Within LAK on r2SCAN geometries, an O atom (bonded to 1 In, 1 Ga and 1 Zn; 2.64 Å from the defect) at an O vacancy (charge 0; the missing O was bonded to 2 In and 1 Ga; nearest metals Ga at 1.9 Å, In at 1.9 Å, In at 2.4 Å, Zn at 3.3 Å and Zn at 3.4 Å) in amorphous InGaZnO4 with a low mass density of 4.75 g cm⁻³ (remark: such values missed their lab check; a learned potential made the glass; the structure isn't a minimum in HSE06) is found to have a C_Q (e²qQ/h) of ¹⁷O of 4.44 MHz.